CuY3As2O2 in P6_3mc / r2SCAN+rVV10 / E_f: -2.34 eV/atom
ordered Ba0.5Sr1.5Fe3O6Te in C2/m / r²SCAN / E_f: -2.06 eV/atom
PdNiSi in Pnma / r²SCAN / E_f: -0.63 eV/atom
Ru2HfSe6 in Pnnm / r2SCAN+rVV10 / E_f: -0.58 eV/atom
CuLaSrN2 in Pnma / r²SCAN / E_f: -0.85 eV/atom
double perovskite OsYBa2O6 / r²SCAN / E_f: -2.78 eV/atom
BaGeO6S in P-1 / r²SCAN / E_f: -2.18 eV/atom
Al4B6O15 in R3 / r²SCAN / E_f: -2.88 eV/atom
Mo2Si2O7 in P21/c / r2SCAN+U / E_f: -2.53 eV/atom
WIrAu2Se6 in P2_1/m, no spin / r2SCAN+rVV10 / E_f: -0.25 eV/atom
GeNbO4 in Pna2_1 / r²SCAN / E_f: -2.30 eV/atom
Al3FeTa2 in P6_3/mmc / r²SCAN / E_f: -0.37 eV/atom